{"formula": "Hf1 Se6 Sn1 Zr1", "case": "atomically thin sheet", "xc": "r2SCAN+rVV10", "EA [eV]": 5.8}
{"formula": "Hf2 Pt1 S5 Se1", "case": "atomically thin sheet", "xc": "PBEsol", "remark": "doubtful", "EA [eV]": 4.9}
{"formula": "InS", "case": "sheet, +3.2% uniaxial strain in its plane, at right angles to a shortest lattice vector, other dimensions held", "xc": "HSE06+D3(BJ)-ATM", "EA [eV]": 4.3}
{"formula": "S4 Sn1 Zr1", "case": "atomically thin sheet", "xc": "r2SCAN", "EA [eV]": 6.2}
{"formula": "Mo1 Se2", "case": "atomically thin sheet, ε_biax = +1% in plane", "xc": "RPBE", "EA [eV]": 4.0}
{"formula": "Se3 Te1 Zr2", "case": "atomically thin sheet", "xc": "PBE", "EA [eV]": 5.4}
{"formula": "Bi1 Sb1 Sn1 Te4", "case": "atomically thin sheet, +1% in-plane uniaxial strain perpendicular to the shortest lattice vector", "xc": "PBEsol", "EA [eV]": 4.4}
{"formula": "Bi1 S3 Sb1", "case": "atomically thin sheet, cell parameters taken from BiSbSe3", "xc": "PBEsol", "remark": "doubtful", "EA [eV]": 5.7}